| Crystal | Case | Theory | Remark | Kinetic energy retained by the reflected argon [eV] | Ratio of outgoing to incoming kinetic energy for scattered argon [%] | Ar reflection angle (from the surface normal) [deg] | Angle between the incoming and outgoing velocity vectors of the reflected argon [deg] |
|---|---|---|---|---|---|---|---|
| (2×1) O overlayer of 0.5 ML coverage on Mo(110), O in threefold hollows | one impact of a neutral 15 eV Ar atom, along the surface normal, aimed 0.1 Å off the outermost atom (O), line of flight 0.10 Å from O located 1.1 Å above the top and 1.65 Å from Mo at the top, substrate at 0 K | r2SCAN molecular dynamics | not checked against measurements; one trajectory, not a mean | 1.80 | 12.0 | 7 | 173 |